{"formula": "TiSn2SiO8", "sg": "P-1", "xc": "rigid-ion Morse (force field)", "remark": "without LO-TO splitting", "highest Γ-point phonon frequency [cm-1]": 907}
{"formula": "KScHf2O6", "sg": "Amm2", "xc": "SevenNet-0 (machine-learned potential)", "remark": "without LO-TO splitting", "highest Γ-point phonon frequency [cm-1]": 787}